First-principles data

At the LAK on r2SCAN geometries level, a Zn atom (neighbours O at 1.85, 1.95 and 2.01 Å; nearest metal In at 2.99 Å; 2.25 Å from the defect) at an O vacancy holding one H (charge 0; as H on metal; the missing O was bonded to 1 In, 1 Ga and 1 Zn; nearest metals In at 1.7 Å, Zn at 2.2 Å, Zn at 3.2 Å, In at 3.4 Å and Ga at 3.4 Å) in underdense amorphous InGaZnO$_{4}$ of density 4.75 g/cm³ (remark: a learned potential made the glass; this form is never the stable one in HSE06) shows a net s spin on the atom (in its PAW sphere) of 0.001 electrons, a net p spin on the atom (in its PAW sphere) of 0.003 electrons and a net d spin on the atom (in its PAW sphere) of 0.006 electrons.